First-principles data

According to PBE, Cs2CoO3 (space group #63) has a ρ of 4.47 g cm⁻³, an energy above the convex hull of competing phases of 14 meV/atom and a cohesive energy Ec of 3.88 eV atom⁻¹.

At the r2SCAN level, Cs6AuO2Br (space group #187) shows a ρ of 4.86 g cm⁻³, an energy above the convex hull of competing phases of 0 meV/atom and a cohesive energy Ec of 2.64 eV atom⁻¹.

According to PBE, USbO5 (space group #51) has a ρ of 7.26 g cm⁻³, an energy above the convex hull of competing phases of 134 meV/atom, a cohesive energy Ec of 5.69 eV atom⁻¹ and a N(EF) of 0.46 per eV per atom.

At the r2SCAN level, Fe3S4 (space group #12) shows a ρ of 3.87 g cm⁻³, an energy above the convex hull of competing phases of 99 meV/atom, a cohesive energy Ec of 4.13 eV atom⁻¹ and a N(EF) of 0.34 per eV per atom. In the lab, Fe3S4 (Fd-3m) shows a density of 4.079 g/cm³ (300 K).

According to r2SCAN, coffinite (USiO4) has a ρ of 7.17 g cm⁻³ and a cohesive energy Ec of 6.93 eV atom⁻¹. Experimentally, USiO4 (I41/amd) has a density of 7.155 g/cm³ (coffinite (zircon type), 298 K, X-ray diffraction).

According to PBE, Zn2CoO4 (space group #74) has a ρ of 5.78 g cm⁻³, an energy above the convex hull of competing phases of 47 meV/atom, a cohesive energy Ec of 3.99 eV atom⁻¹ and a N(EF) of 0.51 per eV per atom.

According to r2SCAN, NiFe2OsO6 (space group #146) has a ρ of 7.46 g cm⁻³, an energy above the convex hull of competing phases of 91 meV/atom, a cohesive energy Ec of 5.25 eV atom⁻¹ and a N(EF) of 0.38 per eV per atom.

According to r2SCAN, ReNF (space group P21/c) has a ρ of 10.05 g cm⁻³, a cohesive energy Ec of 5.37 eV atom⁻¹ and a N(EF) of 0.22 per eV per atom.

At the PBE level, Cs6Te2S (space group #136) shows a ρ of 2.96 g cm⁻³, an energy above the convex hull of competing phases of 91 meV/atom and a cohesive energy Ec of 2.30 eV atom⁻¹.

According to r2SCAN+U, K3NaVBr6 (space group #166) has a ρ of 2.98 g cm⁻³ and an energy above the convex hull of competing phases of 41 meV/atom.

At the r2SCAN+rVV10 level, Hf2VTe2 (space group I4/mmm) (no spin) shows a ρ of 9.55 g cm⁻³, a cohesive energy Ec of 5.24 eV atom⁻¹ and a N(EF) of 0.565 per eV per atom.

At the r2SCAN level, PbTaSe2 (space group #187) shows a ρ of 9.25 g cm⁻³, an energy above the convex hull of competing phases of -19 meV/atom, a cohesive energy Ec of 4.72 eV atom⁻¹ and a N(EF) of 0.44 per eV per atom.

At the PBE level, LaRh3 (space group #166) shows a ρ of 10.09 g cm⁻³, an energy above the convex hull of competing phases of 2 meV/atom, a cohesive energy Ec of 5.86 eV atom⁻¹ and a N(EF) of 1.10 per eV per atom.

At the r2SCAN level, Sr3Tb2Si3O12 (space group Ia-3d) shows a ρ of 5.33 g cm⁻³ and an energy above the convex hull of competing phases of 24 meV/atom.

At the r2SCAN level, LuCmO3 (space group #63) shows a ρ of 11.45 g cm⁻³ and a cohesive energy Ec of 6.94 eV atom⁻¹.

According to r2SCAN, KLaTcO4 (space group P4/nmm) has a ρ of 5.30 g cm⁻³, an energy above the convex hull of competing phases of 70 meV/atom and a cohesive energy Ec of 5.59 eV atom⁻¹.

At the r2SCAN level, NiBe2 (space group #227) shows a ρ of 5.12 g cm⁻³, an energy above the convex hull of competing phases of 53 meV/atom, a cohesive energy Ec of 4.38 eV atom⁻¹ and a N(EF) of 0.61 per eV per atom.

According to r2SCAN, LiLuPtIn (space group F-43m) has a ρ of 11.08 g cm⁻³, an energy above the convex hull of competing phases of 22 meV/atom, a cohesive energy Ec of 4.36 eV atom⁻¹ and a N(EF) of 0.60 per eV per atom.

According to r2SCAN, PtAlSb (space group #216) has a ρ of 9.52 g cm⁻³, an energy above the convex hull of competing phases of 179 meV/atom, a cohesive energy Ec of 4.54 eV atom⁻¹ and a N(EF) of 0.25 per eV per atom.

According to r2SCAN, CeNi4B (space group #191) has a ρ of 8.64 g cm⁻³, an energy above the convex hull of competing phases of 8 meV/atom, a cohesive energy Ec of 5.22 eV atom⁻¹ and a N(EF) of 0.79 per eV per atom.

According to r2SCAN, HfTaSe (space group #129) has a ρ of 11.80 g cm⁻³, an energy above the convex hull of competing phases of 29 meV/atom, a cohesive energy Ec of 6.48 eV atom⁻¹ and a N(EF) of 0.68 per eV per atom.

According to r2SCAN, ZnWO4 (space group #216) has a ρ of 3.37 g cm⁻³ and a cohesive energy Ec of 5.53 eV atom⁻¹. In experiments on ZnWO4 (P2/c), the density is 7.87 g/cm³.

According to r2SCAN, Sr2MnMoO6 (space group #139) has a ρ of 5.61 g cm⁻³, an energy above the convex hull of competing phases of 15 meV/atom, a cohesive energy Ec of 5.61 eV atom⁻¹ and a N(EF) of 0.22 per eV per atom. In experiments on Sr2MnMoO6 ((NH4)3FeF6 type, Fm-3m), the density is 5.516 g/cm³ (X-ray density).

At the PBE level, ZrTa5B4 (space group Amm2) shows a ρ of 13.22 g cm⁻³, an energy above the convex hull of competing phases of 38 meV/atom, a cohesive energy Ec of 7.82 eV atom⁻¹ and a N(EF) of 0.36 per eV per atom.